First-principles data

Task: estimate the rev-vdW-DF2//r²SCAN+rVV10 result for ZrCp(NMe2)3 adsorbed on Ge(100)-(2×1), with one OH and one H on each dimer, and every OH on the same side of the row (coverage 0.78 per nm², reacted: ZrC11H25N3O (with H2O from the surface, on Ge)) (remark: not checked against measurements; other products may be lower).
Answer: reactive adsorption energy from the gas (negative if exothermic) -2.01 eV

Q: What does r²SCAN+rVV10 give for InMe3 adsorbed on fluorinated α-Al2O3(0001), with 5.1 terminal F and 5.1 bridging F per nm² (coverage 0.73 per nm², reacted: split into InC2H6 (on F) and CH3 (on Al), 1 In-C bond opened) (remark: not checked against measurements; other products may be lower)?
A: The reactive adsorption energy from the gas (negative if exothermic) is -2.17 eV.